| compound | symmetry | system | theory | remark | result |
|---|---|---|---|---|---|
| monoclinic HfO2 | P21/c | N on O's site next to N on O's site, charge +2, spin 1, on the O site with 3 Hf at a mean 2.08 Å and the O site with 3 Hf at a mean 2.08 Å, about C1 symmetry, nucleus: O with 4 Hf at 2.15 to 2.25 Å, 2.84 Å from the atom with the most spin | DD-PBE0 on HSE06 geometries | the sign means little, as η is near 1 | electric quadrupole interaction constant eQV_zz/h of O-17 -0.72 MHz |
| α-quartz silica | P3_221 | Sn-on-Si substitution, charge -1, spin 1/2, about C1 symmetry, nucleus: O with 1 Si at 1.59 Å and 1 Sn at 2.07 Å, 2.07 Å from the atom with the most spin | r²SCAN on HSE06 geometries | a lower, rearranged state exists | electric quadrupole interaction constant eQV_zz/h of O-17 3.53 MHz; Voronoi spin population of the atom 0.189 electrons |